Simulation summary

With DFT-r2SCAN, we obtain for a Ga atom (bonded to 4 O; to 5 O without the defect; 1.67 Å from the defect) at an O vacancy (charge +2; the missing O was bonded to 2 In and 2 Ga; nearest metals Ga at 1.7 Å, Ga at 2.2 Å, In at 2.5 Å, In at 2.9 Å and Ga at 3.1 Å) in indium gallium oxide (amorphous, 1 In per 5 Ga) (remark: not checked against measurements; a learned potential made the glass; includes a lasting rearrangement of the glass; without the cell's charged background, about 0.2 eV higher per unit of positive charge; with the core hole its sign may differ) an initial-state chemical shift of the Ga 1s binding energy from its mean in the defect-free film of 0.42 eV and a Ga 1s binding energy shift in the initial-state approximation, relative to the same atom without the defect of 0.25 eV.